First-principles data

bcc Mo(110) with one surface Mo vacancy per cell, slab supercell with a 112 Å² surface area per side / DFT-r2SCAN (remark: not checked against measurements) / fraction of reflected electrons that keep their in-plane wavevector 0.62 / fraction of electrons reflected into another band 0.24
amorphous InGaZnO4 of low density (5.24 g/cm³), Ga atom (bonded to 4 O; 3.56 Å from the defect) at an O vacancy holding one H (charge -1; as H on metal; the missing O was bonded to 1 Ga and 2 Zn; nearest metals Zn at 1.6 Å, Ga at 1.7 Å, Zn at 2.1 Å, Zn at 2.8 Å and Zn at 3.7 Å) / DFT-r2SCAN (remark: such values missed their lab check; a learned potential made the glass; it may ionize in a larger cell; metals trap two of the electrons, and in HSE06 such forms are almost never as stable as charge +1) / quadrupole coupling C_Q of ⁷¹Ga -8.1 MHz / field-gradient asymmetry η 0.48
alpha-quartz SiO2 in P3221, B on Si's site next to B on Si's site, charge -1, C1 symmetry / HSE06 at r2SCAN's lattice / mean distance from B to 3 O neighbours (for the defect's B with the shorter distance to its nearest O) 1.432 Å / mean distance from B to 3 O neighbours (for the defect's B with the longer distance to its nearest O) 1.435 Å
CoSi in P2$_1$3, freestanding 0.81-nm-diameter nanowire oriented along the [110] direction, 30 atoms per unit cell, composition Co$_{15}$Si$_{15}$ / PBEsol on rescaled r2SCAN geometries (remark: this method missed its lab check on elements' work functions) / work function 4.68 eV
fluorine interstitial defect in a-Ga-Zn-O, Ga/Zn = 1/2, fluoride when the charge is -1, F bridging Ga, Zn and Zn at 1.95, 2.32 and 2.35 Å respectively, Fermi level at the CB minimum, chemical potential set by ½F$_2$ / HISS (remark: a learned potential made the glass; not checked against measurements; one site in one model) / formation energy (charge -1) -3.61 eV
HF/a-HfO$_2$ (coverage 2.5 nm⁻², clean starting surface), reaction HF(g) → HF(surface, split or whole), 1.20 nm² surface cell / r2SCAN+rVV10 (remark: not checked against measurements; a rebuilt layer, which a real surface needn't reach; one patch of a glass that a learned potential made) / mean reaction energy (from zero up to this coverage) -2.22 eV / mean reaction energy (from 0.8 per nm² up to this coverage) -1.89 eV
reaction Ru(EtCp)2(g) + CH3OH(g) → Ru(s) + 2 EtCpH(g) + HCHO(g), EtCpH: 1-ethylcyclopentadiene / RPBE//rev-vdW-DF2 (remark: this method missed its lab check, putting depositions too far uphill) / electronic reaction energy 0.98 eV / reaction free energy with each gas at 1 bar (200 °C) -0.11 eV / reaction free energy with each gas at 1 bar (300 °C) -0.30 eV / reaction free energy with each gas at 1 bar (400 °C) -0.49 eV
gaseous WF2Cl, name: chlorodifluorotungsten / B2GP-PLYP-D3(BJ)//ωB97X-D3(BJ) (remark: not checked against measurements) / vertical ionization energy 8.73 eV / vertical electron affinity 1.31 eV / adiabatic electron affinity 1.35 eV / anion vertical detachment energy 1.44 eV
B$_2$H$_6$ on Si(100)-(2×1) where every dimer carries one OH on one atom and one H on the other, the OH always on the same side of the row, adsorbed without dissociation, 0.85/nm² / ωB97M-V//r2SCAN+rVV10 (remark: not checked against measurements) / adsorption energy (negative if bound) -0.28 eV
SOCl$_2$ adsorbed on the bare (110) facet of W, coverage 0.88 per nm², reacted: split into S (on W), O (on W) and 2 × Cl (on W), 1 S-O and 2 S-Cl bonds opened / vdW-DF2 / shortest bond from adsorbate O to surface W 2.07 Å
CO-precovered Ir(111) (5.6 CO per nm²) with adsorbed IrH(PF$_3$)$_3$, surface cell area 1.61 nm² / rev-vdW-DF2 (remark: this method missed its lab check on clean surfaces) / formation energy (against Ir(s), HF(g), PH3(g) and H2(g)) -7.64 eV / change in adsorption energy from the clean surface (positive if weaker) 0.59 eV
bare copper(111), reaction HfCl4 → HfCl3* + Cl* at a full inhibitor layer of butanethiol (bound by BuSH → C4H9S* + ½ H2; 6.1 per nm²), 1.48 nm² periodic slab, gas held at 10 Pa / transition-state theory on rev-vdW-DF2//r2SCAN+rVV10 (remark: not checked against measurements; a higher saddle may lie on the way; a product has no bond to the surface, and might desorb; an inhibitor lifts off the surface, over an unknown barrier; includes a rearrangement of the surface; the inhibitors move aside, over an unknown barrier; with estimated vibrations) / log10 of the reverse rate constant in s⁻¹ (250 °C) -4.5
β-N$_4$Si$_3$ in P6$_3$/m, N-site O ($\mathrm{O_{N}}$), 3-coordinate N site, mean N–Si bond length 1.74 Å, spin-only moments 1 μB (charge -2) and 0 μB (charge -3), charge -3 in a higher-lying local minimum / DFT-HSE06 (remark: it has rearranged away from the named sites; one charge is never the lowest (negative U)) / mass-weighted displacement ΔQ between the charge states (-2/-3) 1.76 amu^½ Å / largest displacement of an atom between the charge states (-2/-3) 0.17 Å